Computed values

We ran harmonic transition-state theory on r²SCAN+rVV10//rev-vdW-DF2 on Al(C2H5)3* → Al(C2H5)2* + C2H5* on the (110) face of NiAl, Al/Ni-terminated, with 1.2 iPr-amd nm⁻² preadsorbed (1.64 nm² cell, iPr-amd: N,N'-diisopropylacetamidinate) (remark: the same calculation in rev-vdW-DF2 missed its lab check on clean surfaces' barriers; the layer rearranges into a higher form than its reference, and a lower one may exist; an earlier saddle may be higher; may be too fast, as any rise to the separated fragments isn't counted) and found that its log10 of the forward rate coefficient in s⁻¹ at 200 °C is 10.3, its log10 of the forward rate coefficient in s⁻¹ at 300 °C is 10.7 and its log10 of the forward rate coefficient in s⁻¹ at 400 °C is 11.0.

We ran harmonic transition-state theory on rev-vdW-DF2 on the reaction (Cp)* → cyclo[CCHCHCHCH]* + H* on Co/Si-terminated CoSi(100) precovered with 15.4 Si per nm² (1.17 nm² cell) (remark: this method missed its lab check on clean surfaces' barriers; the surface itself rearranges; the layer rearranges into a higher form than its reference, and a lower one may exist) and found that its log10 of the forward rate coefficient in s⁻¹ at 200 °C is -2.8, its log10 of the forward rate coefficient in s⁻¹ at 300 °C is 0.1, its log10 of the forward rate coefficient in s⁻¹ at 400 °C is 2.2 and its log10 of the reverse rate coefficient in s⁻¹ per surface site at 300 °C, for unit coverages of the reacting species is 0.7.